DFT results

formula & space group & case & theory & remark & result \\
\hline
tetragonal Ga1 Zn1 Zr4 & #124 & neutral Zr monovacancy, 24-atom host supercell, chemical potentials taken from the elemental phases & TM & doubtful: it includes the strain energy of another functional's geometry & defect formation energy 3.69 eV \\
trigonal Ag1 Au2 In1 Sb1 & #156 & (112̄0) surface, 4.3 Å thin film & r2SCAN & doubtful & work function Φ 4.43 eV \\
Be4CdTe5 & I-4m2 & (100) surface, 6.1 Å film & PBEsol & - & E_surf 0.46 J m⁻² \\
Pd4AuSn & C2/m & (100) surface, 12.5 Å film & r2SCAN & - & computed energy gap 0.00 eV \\
ZrTiTe4 & C2/m & sheet, 2 layers & LDA & - & density of electronic states g(E) within roughly 0.2 eV on either side of the Fermi level 0.351 states/eV per atom \\
CaSc2O4 & I41/amd & P substituting for O, 1 in 16 & PBEsol+SOC & - & total spin moment per cell 1 μ_B; maximum site-projected spin moment 0.305 μ_B; maximum absolute m_orb over all atomic sites 0.004 μ_B \\
monoclinic Cd1 Pb1 Se3 Sn1 & #5 & - & PBEsol & doubtful: it relaxed to a cell whose proportions differ from the given one's by over 8% & 589 nm reflectivity 55.44 %; 589 nm refractive index 4.859; extinction coefficient at 589 nm 3.049; 193 nm refractive index 1.162; extinction coefficient at 193 nm 1.740 \\
orthorhombic Fe4 Ni3 Rh1 & #51 & Co incorporated on the Ni sublattice (site 3 of 3), site fraction 1/12 & PBEsol & - & a-axis lattice constant 8.217 Å; lattice constant b 5.049 Å; lattice constant c 4.346 Å; mean dopant-site bond length (CN = 12) 2.528 Å; relative change in volume per atom 0.071 % \\
Y3AlN & Pm-3m & Co substituting for Al, 1 in 7 & PBEsol & - & density of electronic states g(E) within roughly 0.4 eV on either side of the Fermi level 0.550 states/eV per atom; spin polarization near the Fermi level -9.71 %; total spin moment per cell 0.679 μ_B; maximum site-projected spin moment 1.446 μ_B \\
Fe3Pt2Pd3 & P-4m2 & Zn substituting for Pt (next to 4 Fe and 8 Pd), 12.5% Zn & SCAN & - & density of electronic states g(E) within roughly 0.4 eV on either side of the Fermi level 0.672 states/eV per atom; spin polarization near the Fermi level -52.32 %; total spin moment per cell 44.29 μ_B; maximum site-projected spin moment 3.282 μ_B \\
monoclinic Pt2 S10 Sn3 & #12 & ultrathin sheet, thickness of 2 layers & LDA & - & CBM depth below vacuum 5.05 eV \\
hexagonal Al3 Cu2 Y1 & #191 & - & r2SCAN & - & density of electronic states g(E) within roughly 0.4 eV on either side of the Fermi level 0.251 states/eV per atom \\